Mg₆La₂Ge₃, (10-10)-cut slab, roughly 7 angstroms thick, using the ordered phase's crystallographic axes, outermost germanium atoms replaced by lead by PBEsol => calculated band-gap energy 0.0 eV